Calculated properties

compound, case, theory, remark, reactant complex energy with respect to the isolated molecule and the empty glass [eV]
bridged organosilica glass (SiCOH) with 25% CH2 and 75% O bridges (simulated as Si32C16O48H32), "reaction Si-C + H2 → Si-H + H-C of one molecule with one Si-C bond, attack on Si bonded to 2 O and 2 C, cleaving one typical 1.88 Å bond to C that carries 2 H and 2 Si, at 107°, 108° and 118° to that bond", r2SCAN+rVV10, not checked against measurements; the glass is a bond-switching model, -0.11
organosilicate glass (SiCOH) with one methyl group to three Si (modelled as Si30C10O55H30), "reaction Si-CH3 + HF → Si-F + CH4 of one molecule with one Si-CH3 bond, at one 1.84 Å bond picked for a low transition state, with the attacked Si bonded to 3 O and 1 C, and the leaving C to 3 H and 1 Si at angles of 110°, 111° and 112° to the bond", r2SCAN on r2SCAN+rVV10 geometries, not checked against measurements; the glass is a bond-switching model, -0.32
Si2N2O (amorphous), "reaction Si-O + H2O → Si-OH + H-O of one molecule with one Si-O bond, single site chosen for a low-energy transition state: bond length 1.63 Å, Si under attack with 3 O and 1 N neighbors, departing O with 2 Si neighbors and a bond angle of 122°", r2SCAN+rVV10, not checked against measurements; a learned potential made the glass, -0.70
Zn2SiO4 (amorphous), "reaction Zn-O + H2O → Zn-OH + H-O of one molecule with one Zn-O bond, at one 2.09 Å bond picked for a low product, with the attacked Zn bonded to 4 O, and the leaving O to 1 Si and 2 Zn at angles of 97° and 137° to the bond", rev-vdW-DF2 on r2SCAN+rVV10 geometries, not checked against measurements; a learned potential made the glass; the search is unsure in glasses with a metal, -0.87
hydrogenated amorphous silicon carbonitride (SiCN:H) with 39% H (modelled as Si36N22C28H54), "reaction Si-C + H2 → Si-H + H-C of one molecule with one Si-C bond, at one 1.95 Å bond picked for a low transition state, with the attacked Si bonded to 2 N and 2 C, and the leaving C to 1 H and 3 Si at angles of 85°, 108° and 122° to the bond", r2SCAN+rVV10, not checked against measurements; the glass is a bond-switching model, -0.14
phosphosilicate glass with one P to eight Si (modelled as Si32P4O74), "reaction P-O + NH3 → P-NH2 + H-O of one molecule with one P-O bond, at one 1.56 Å bond picked as typical, with the attacked P bonded to 4 O, and the leaving O to 1 P and 1 Si at an angle of 143° to the bond", r2SCAN on r2SCAN+rVV10 geometries, not checked against measurements; the glass is a bond-switching model; other bonds change too, -0.36
borosilicate glass (BSG) with 4 B atoms per 15 Si atoms (Si30B8O72 cell), "reaction Si-O + H2O → Si-OH + H-O of one molecule with one Si-O bond, at one 1.63 Å bond picked for a low transition state and for a low product, with the attacked Si bonded to 4 O, and the leaving O to 1 B and 1 Si at an angle of 137° to the bond", r2SCAN on r2SCAN+rVV10 geometries, not checked against measurements; the glass is a bond-switching model, -0.01
amorphous SiBCN with 8% H (modelled as Si28B24N54C8H10), "reaction B-C + NH3 → B-NH2 + H-C of one molecule with one B-C bond, at one 1.62 Å bond picked as typical, with the attacked B bonded to 2 N and 1 C, and the leaving C to 3 B and 1 Si at angles of 104°, 113° and 133° to the bond", r2SCAN on r2SCAN+rVV10 geometries, not checked against measurements; the glass is a bond-switching model; other bonds change too; this glass's gap and easiest reactions may be those of defects, -0.60
hydrogenated amorphous silicon nitride (SiN:H) with 20% H (modelled as Si44N62H26), "reaction Si-N + H2O → Si-OH + H-N of one molecule with one Si-N bond, at one 1.76 Å bond picked as typical, with the attacked Si bonded to 4 N, and the leaving N to 3 Si at angles of 120° and 122° to the bond", r2SCAN+rVV10, not checked against measurements; the glass is a bond-switching model, -0.37
amorphous CaMgSi2O6, "reaction Si-O + H2O → Si-OH + H-O of one molecule with one Si-O bond, at one 1.61 Å bond picked for a low transition state, with the attacked Si bonded to 4 O, and the leaving O to 1 Si and 3 Ca at angles of 94°, 105° and 136° to the bond", PBE0-D3(BJ) on r2SCAN+rVV10 geometries, not checked against measurements; a learned potential made the glass; other bonds change too; the search is unsure in glasses with a metal, -0.73
fluorinated silicate glass (SiOF) containing 7 at.% F (Si36F8O68 cell), "reaction Si-O + H2O → Si-OH + H-O of one molecule with one Si-O bond, cleavage of one 1.62 Å bond selected for a low-lying TS, attacked Si coordinated to 1 F and 3 O, departing O to 2 Si, bond angle 135° at that O", r2SCAN+rVV10, not checked against measurements; the glass is a bond-switching model, -0.43
methylated silica glass (SiCOH) with three Si atoms for every two methyl groups (simulation cell Si27C18O45H54), "reaction Si-O + CH3OH → Si-OCH3 + H-O of one molecule with one Si-O bond, single typical site: bond length 1.62 Å, Si under attack with 4 O neighbors, departing O with 2 Si neighbors and a bond angle of 139°", r2SCAN+rVV10, not checked against measurements; the glass is a bond-switching model, -0.52
amorphous SiO2, "reaction Si-O + HF → Si-F + H-O of one molecule with one Si-O bond, at one 1.62 Å bond picked for a low transition state, with the attacked Si bonded to 4 O, and the leaving O to 2 Si at an angle of 128° to the bond", PBE0-D3(BJ) on r2SCAN+rVV10 geometries, not checked against measurements; a learned potential made the glass, -0.35
"B/P co-doped amorphous silica (3 B and 2 P per 14 Si, Si28B6P4O75 supercell)", "reaction B-O + H2 → B-H + H-O of one molecule with one B-O bond, for cleavage of one 1.36 Å bond chosen for its low final-state energy, with attack on B bound to 3 O and the leaving O bridging 1 B and 1 Si at 149°", r2SCAN+rVV10, not checked against measurements; the glass is a bond-switching model, -0.11
Si40O40N18C10H14 model of amorphous SiOCN with 11 at.% hydrogen, "reaction Si-C + HF → Si-F + H-C of one molecule with one Si-C bond, attack on Si bonded to 1 O and 3 C, cleaving one typical 1.84 Å bond to C that carries 2 H and 2 Si, at 105°, 109° and 114° to that bond", PBE0-D3(BJ) on r2SCAN+rVV10 geometries, not checked against measurements; the glass is a bond-switching model, 0.64
Si52N56H16 model of Si-rich a-SiN:H with 13% hydrogen content, "reaction Si-N + H2O → Si-OH + H-N of one molecule with one Si-N bond, at one 1.78 Å bond selected for its low-energy transition state, attacked Si coordinated to 3 N and 1 Si, leaving N to 3 Si at 103° and 113° to that bond", PBE0-D3(BJ) on r2SCAN+rVV10 geometries, not checked against measurements; the glass is a bond-switching model, -0.58
hydrogenated a-SiC containing 42 atom % H (Si40C44H60 supercell), "reaction Si-H + NH3 → Si-NH2 + H2 of one molecule with one Si-H bond, for a single site chosen for its low-energy transition state, bond length 1.49 Å, the Si under attack bound to 1 H and 3 C and the departing H to 1 Si", r2SCAN+rVV10, not checked against measurements; the glass is a bond-switching model, -0.37
Ta2O5 (amorphous), "reaction Ta-O + H2O → Ta-OH + H-O of one molecule with one Ta-O bond, scission of a representative 2.05 Å bond, with 6 O around the attacked tantalum and 3 Ta around the leaving oxygen, whose other bonds lie 108° and 124° from it", r2SCAN+rVV10, not checked against measurements; a learned potential made the glass; other bonds change too; the search is unsure in glasses with a metal, 0.15
amorphous silicon oxycarbide with 9% C and no H (modelled as Si42C10O64), "reaction Si-O + NH3 → Si-NH2 + H-O of one molecule with one Si-O bond, at one 1.61 Å bond picked as typical, with the attacked Si bonded to 4 O, and the leaving O to 2 Si at an angle of 129° to the bond", PBE0-D3(BJ) on r2SCAN+rVV10 geometries, not checked against measurements; the glass is a bond-switching model, -0.43
TiO2 (amorphous), "reaction Ti-O + NH3 → Ti-NH2 + H-O of one molecule with one Ti-O bond, scission of a representative 1.92 Å bond, with 6 O around the attacked titanium and 3 Ti around the leaving oxygen, whose other bonds lie 97° and 155° from it", rev-vdW-DF2 on r2SCAN+rVV10 geometries, not checked against measurements; a learned potential made the glass; other bonds change too; the search is unsure in glasses with a metal, 1.63
ZrSiO4 (amorphous), "reaction Si-O + H2O → Si-OH + H-O of one molecule with one Si-O bond, one site selected for a low-lying product, d(Si–O) = 1.62 Å, attacked Si with 4 O neighbors, leaving O with 1 Si and 2 Zr, ∠ at O = 90° and 171° from this bond", PBE0-D3(BJ) on r2SCAN+rVV10 geometries, not checked against measurements; a learned potential made the glass; other bonds change too; the search is unsure in glasses with a metal, -0.72
amorphous SiCN:H with a hydrogen content of 21 at.% (simulation cell Si46N32C26H28), "reaction Si-H + NH3 → Si-NH2 + H2 of one molecule with one Si-H bond, at a representative 1.48 Å Si–H bond, with the attacked Si coordinated by 1 H, 1 N and 2 C, and the leaving H by 1 Si", rev-vdW-DF2 on r2SCAN+rVV10 geometries, not checked against measurements; the glass is a bond-switching model; this glass's gap and easiest reactions may be those of defects, -0.34
Hf2Si2O5N2 (amorphous), "reaction Hf-N + H2O → Hf-OH + H-N of one molecule with one Hf-N bond, at one 2.08 Å bond picked for a low transition state and for a low product, with the attacked Hf bonded to 3 N and 2 O, and the leaving N to 1 Si and 2 Hf at angles of 97° and 117° to the bond", rev-vdW-DF2 on r2SCAN+rVV10 geometries, not checked against measurements; a learned potential made the glass; other bonds change too; the search is unsure in glasses with a metal, -0.68
amorphous SiO2 with one OH group per six Si atoms (Si36O75H6 model), "reaction Si-OH + H2 → Si-H + H2O of one molecule with one Si-OH bond, local geometry of one site picked for a low-energy final state: 1.6 Å bond from the attacked Si (4 O ligands) to the leaving O (bound to 1 H and 1 Si, 118° apart)", PBE0-D3(BJ) on r2SCAN+rVV10 geometries, not checked against measurements; the glass is a bond-switching model, -0.15
amorphous Si4O5N2, "reaction Si-N + HF → Si-F + H-N of one molecule with one Si-N bond, at one 1.62 Å bond picked for a low transition state, with the attacked Si bonded to 4 N, and the leaving N to 2 Si at an angle of 142° to the bond", r2SCAN on r2SCAN+rVV10 geometries, not checked against measurements; a learned potential made the glass, -0.42
Na2Si2O5 (amorphous), "reaction Na-O + H2O → Na-OH + H-O of one molecule with one Na-O bond, at one 2.2 Å bond picked for a low transition state and for a low product, with the attacked Na bonded to 3 O, and the leaving O to 1 Si and 2 Na at angles of 87° and 145° to the bond", r2SCAN+rVV10, not checked against measurements; a learned potential made the glass; other bonds change too; the search is unsure in glasses with a metal, -1.28